A lithium dopant on a zinc site in orthorhombic CaZnO₂ in Pna2₁ was studied in r2SCAN with HSE06 band edges, where its (0/−) thermodynamic transition level above the valence band edge equals 1.15 eV and its (0/−) thermodynamic transition level below the conduction band edge equals 2.69 eV.

3R-CuRhO₂(01-12) surface (O termination above CuRh, from the bulk band edges) was studied in hybrid DFT (HSE06), where its VBM depth below vacuum equals 5.61 eV.

A gallium vacancy in tetragonal Ga₄GeSb₂Te in I-42m (under the most favorable growth conditions for the defect) was studied in r2SCAN+rVV10 with HSE06 band edges, where its formation energy (charge +1, Fermi level at VBM) equals 2.68 eV, its formation energy (charge 0, Fermi level at VBM) equals 2.65 eV, its formation energy (charge -2, Fermi level at VBM) equals 2.92 eV and its formation energy (charge -3, Fermi level at VBM) equals 3.53 eV.

Within hybrid DFT (HSE06), monoclinic Ca₂Sb₂S₅(10-1) surface in P2₁/c (Sb₂S termination above S, from the bulk band edges) is found to have a VBM depth below vacuum of 5.69 eV.